First-principles data

crystal, symmetry, method, lowest ω_opt(Γ) (< 0 if imaginary) [cm-1]
HfSc2Au, P4/mmm, HISS, 77.76